DFT results

- rhombohedral Zr2Cu2Be15 in R-3m: r2SCAN meta-GGA net magnetization 0.00 μ_B/atom
- TTCP (Ca4O(PO4)2): r2SCAN meta-GGA net magnetization 0.00 μ_B/atom